Calculated properties

Task: estimate the r²SCAN result for LiBeAsO4 (space group #82).
Answer: ΔE_hull 0.0 meV per atom, crystal binding energy relative to isolated atoms 4.92 eV/atom and density ρ 3.47 g cm⁻³

Q: What does HSE06 give for TlAgUS3 (space group #63)?
A: The theoretical minimum direct energy gap is 1.99 eV.

Task: estimate the r²SCAN result for Rb3Li2F6 (space group #69).
Answer: plasma energy ħω_p 1.45 eV, vF,rms 1.85 ×10⁵ m/s, interconnect figure of merit ρλ 49.1 ×10⁻¹⁶ Ω m², minimum unscreened plasma frequency 0.05 eV, largest intraband plasma frequency 2.49 eV and resistivity scaling figure of merit ρλ for the best axis 17.0 ×10⁻¹⁶ Ω m²

Q: What does r²SCAN give for CaAu9Al2 (space group #141)?
A: The absorption cross section per unit volume of a small sphere in water from 400 to 700 nm is 31 μm²/μm³ and the absorption cross section per unit volume of a small sphere in water from 700 to 1350 nm is 2.1 μm²/μm³.

Q: What does r²SCAN give for Hf2NiAl8 (space group #123)?
A: The ρλ along the worst axis is 22.7 ×10⁻¹⁶ Ω m².

Q: What does r²SCAN+rVV10 give for Rb2TiSe3 (space group #2)?
A: The ⟨V_Bader⟩(Rb) is 29.7 Å^3, the ⟨V_Bader⟩(Ti) is 11.2 Å^3 and the ⟨V_Bader⟩(Se) is 44.6 Å^3.

Task: estimate the r²SCAN result for Zr2AgAl2 (space group #127).
Answer: G 74.4 GPa, Young's modulus (Y) 183 GPa, Poisson's ratio (μ) 0.23, density ρ 5.99 g cm⁻³, B 113 GPa and universal elastic anisotropy index 0.53

Q: What does r²SCAN+rVV10 shifted to the HSE06 gap give for CsTlIBr (space group R3m)?
A: The n(E ⊥ c) at 589 nm is 2.00 and the refractive index nc at 589 nm is 2.03.